Simulation summary

We ran r2SCAN on HSE06 geometries on the In_Ga–Vac_N center in wurtzite GaN (charge +2, spin 1/2, about Cs symmetry, nucleus: Ga with 3 N at 1.88 Å, 3.38 Å from the atom with the most spin) and found that its ⁶⁹Ga nuclear quadrupole coupling eQV_zz/h is 94.6 MHz and its spin density integrated over the atom's Voronoi cell is 0.076 electrons.

When the Li_Ga–Zr_Ga center in beta-Ga2O3 (charge 0, spin 1/2, on the Ga site with 4 O at a mean 1.84 Å and the Ga site with 6 O at a mean 2.00 Å, about C1 symmetry, nucleus: Ga with 4 O at 1.81 to 1.89 Å, 1.89 Å from the atom with the most spin) is calculated with DD-PBE0 on HSE06 geometries, the ⁶⁹Ga nuclear quadrupole coupling eQV_zz/h is -24.3 MHz and the spin density integrated over the atom's Voronoi cell is -0.006 electrons.